Formula; Symmetry; System; Method; Result
tetragonal Ba4CaZn; P4/mmm, no. 123; -; AM05; energy of formation 0.09 eV/atom
Nb6Mn5Ru; Immm; neutral Mn vacancy (site 1 of 3), 24-atom cell; DFT (r2SCAN); "mean outward shift of the defect site's first shell of neighbours -0.044 Å; largest shift of a host atom 0.046 Å"
monoclinic FeGeSc2Si; C2/m, no. 12; -; DFT (LDA); volume 15.6 Å³/atom
BaRh2GeP; -; (100) film, about 8 Å thick, with Co for the outermost Rh; DFT (r2SCAN); work function 3.74 eV
(100) tetragonal AsGaIn2P2 surface; I-4m2, no. 119; film thickness 4.1 Å; MVS; ionization energy 5.61 eV
rhombohedral CdSe2Te3Zn4; R3m, no. 160; -; DFT (r2SCAN); mean electron mass 0.11 m_e
rhombohedral Pt3Se5Te; R3, no. 146; -; rVV10; energy of formation -0.35 eV/atom
orthorhombic MoNi2Si3; Pmc2_1, no. 26; vanadium-on-Mo substitution, substitution level 1/4; PET-OMat-S (machine-learned potential); substitution energy 0.16 eV